Computed values

| Crystal | Symmetry | Method | Reflectance (450 nm) [%] | Reflectance (550 nm) [%] | Reflectance (633 nm) [%] | Reflectance (650 nm) [%] |
|---|---|---|---|---|---|---|
| BaAlGe (barium aluminum germanide) | No. 194 | r²SCAN | 34 | 42 | 41 | 40 |